DFT results

formula; case; theory; remark; result
antipolar orthorhombic (Pbca) HfO2 with Yb on 12.5% of the cation sites and compensating vacancies on 3.12% of the O sites; stress-free, one quasi-random Hf28Yb4O62 cell; DFT-PBEsol; not checked against measurements; energy relative to the polar Pca21 phase -3.6 meV per formula unit
uncovered (0001) face of ruthenium; "C atom (bonded to 3 H and C; one of 4 alike) of intact adsorbed SiH3(NiPr2), surface coverage 0.99 nm⁻²"; r²SCAN ΔSCF on r²SCAN+rVV10 geometries; "its lab check passed, but had no case like this; at best metastable, as a reacted form is lower"; core-level C 1s binding energy (from the Fermi level, calibrated to one measured line) 284.15 eV